K3Mn2Cl7 (I4/mmm): calculated and measured properties

Lattice constant a. Calculations give 5.063 Å with DFT (PBE). Measurements give 5.027 Å (K3Mn2Cl7 type, tetragonal, X-ray powder diffraction).

Lattice constant c. Calculations give 25.61 Å with DFT (PBE). Experiment gives 25.325 Å (K3Mn2Cl7 type, tetragonal, X-ray powder diffraction).

Density. Calculations give 2.403 g/cm³ with DFT (PBE), 2.46 g/cm³ with r2SCAN+U and 2.5 g/cm³ with r2SCAN+U+rVV10. Measurements give 2.45 g/cm³ (K3Mn2Cl7 type, tetragonal, pycnometry) and 2.47 g/cm³ (K3Mn2Cl7 type, tetragonal, X-ray density).